Computed values

Formula & Symmetry & Functional & Result \\
\hline
La$_3$YS$_4$ & C2/m & r2SCAN & minimum yttrium–sulfur bond distance d$_{min}$ 2.79 angstrom; minimum lanthanum–sulfur bond distance d$_{min}$ 2.92 angstrom \\
ZrMo$_6$S$_8$ & R$\bar{3}$ & r2SCAN & minimum molybdenum–sulfur bond distance d$_{min}$ 2.41 angstrom; minimum zirconium–sulfur bond distance d$_{min}$ 2.56 angstrom \\
HfRhIr & P6$_3$/mmc & r2SCAN & minimum hafnium–rhodium bond distance d$_{min}$ 2.58 angstrom; nearest-neighbour Ir–Ir distance 2.74 angstrom \\
TiNbMo & I4mm & r2SCAN & minimum niobium–molybdenum bond distance d$_{min}$ 2.72 angstrom; minimum titanium–molybdenum bond distance d$_{min}$ 2.75 angstrom \\
Ac$_2$In(SH)S$_4$ & Cmc2$_1$ & r2SCAN & minimum hydrogen–sulfur bond distance d$_{min}$ 1.35 angstrom; minimum indium–sulfur bond distance d$_{min}$ 2.51 angstrom; minimum actinium–sulfur bond distance d$_{min}$ 2.99 angstrom \\
NdRuSn$_3$ & Pm$\bar{3}$n & r2SCAN & minimum ruthenium–tin bond distance d$_{min}$ 2.68 angstrom; minimum neodymium–tin bond distance d$_{min}$ 3.40 angstrom \\
thallium(I) oxide & R$\bar{3}$m & r2SCAN+rVV10 & minimum thallium–oxygen bond distance d$_{min}$ 2.52 angstrom \\
La$_3$Ag$_3$Al$_8$ & Immm & r2SCAN & minimum silver–aluminum bond distance d$_{min}$ 2.65 angstrom; nearest-neighbour Al–Al distance 2.68 angstrom; minimum lanthanum–aluminum bond distance d$_{min}$ 3.21 angstrom \\
Na$_4$HgTl$_3$ & P$\bar{4}$m2 & r2SCAN & minimum sodium–mercury bond distance d$_{min}$ 3.17 angstrom; nearest-neighbour Na–Na distance 3.17 angstrom; minimum sodium–thallium bond distance d$_{min}$ 3.19 angstrom; nearest-neighbour Tl–Tl distance 3.23 angstrom \\
MgCoRh$_2$N & P4/mmm & r2SCAN & minimum cobalt–nitrogen bond distance d$_{min}$ 1.86 angstrom; minimum rhodium–nitrogen bond distance d$_{min}$ 2.04 angstrom; minimum magnesium–rhodium bond distance d$_{min}$ 2.76 angstrom \\
BaB2O4 & Imma & r2SCAN & minimum boron–oxygen bond distance d$_{min}$ 1.46 angstrom; minimum barium–oxygen bond distance d$_{min}$ 2.73 angstrom \\
Ca$_2$ZnAl & P4/mmm & r2SCAN & minimum calcium–aluminum bond distance d$_{min}$ 3.20 angstrom; minimum calcium–zinc bond distance d$_{min}$ 3.20 angstrom \\
CdGa2Cl8 & C2/m & r2SCAN+rVV10 & minimum gallium–chlorine bond distance d$_{min}$ 2.13 angstrom; minimum cadmium–chlorine bond distance d$_{min}$ 2.63 angstrom \\
CrNiIr & Imm2 & r2SCAN & minimum chromium–iridium bond distance d$_{min}$ 2.58 angstrom; minimum chromium–nickel bond distance d$_{min}$ 2.59 angstrom \\
In$_6$Se$_3$S$_2$ & R$\bar{3}$m & r2SCAN+rVV10 & minimum indium–sulfur bond distance d$_{min}$ 2.73 angstrom; minimum indium–selenium bond distance d$_{min}$ 2.73 angstrom \\
ScFeRh2 & P4/mmm & r2SCAN & minimum iron–rhodium bond distance d$_{min}$ 2.68 angstrom; minimum scandium–rhodium bond distance d$_{min}$ 2.68 angstrom \\